First-principles data

compound  space group  system  method  result
TiPdGe  P-62m  +1.6% uniaxial deformation along [0001]  optB88-vdW  D(E) averaged from about 0.2 eV below to about 0.2 eV above EF 0.584 states/eV per atom
PdPt2Ni4  C2/m  -  r2SCAN  D(E) averaged from about 0.2 eV below to about 0.2 eV above EF 0.890 states/eV per atom; spin polarisation in the vicinity of the Fermi level -62.83 %; largest on-site spin moment 0.936 Bohr magnetons
CrOs3  Pmmn  -  r2SCAN  D(E) averaged from about 0.2 eV below to about 0.2 eV above EF 0.764 states/eV per atom; isotropic shear modulus μ (Hill approximation) 224.8 GPa; modulus of elasticity (Hill average) 565.1 GPa; polycrystalline Poisson's ratio ν (Hill average) 0.257; longitudinal wave speed cL in a polycrystal 5.975 km/s; transverse acoustic velocity vT in polycrystalline form 3.418 km/s
Ti4N3SO  Cm  ε_biax = +0.8% in the (001) plane  r2SCAN  D(E) averaged from about 0.2 eV below to about 0.2 eV above EF 0.404 states/eV per atom; strain energy 1.713 meV per atom; direction-averaged in-plane stress σip (positive for tension) 3.113 GPa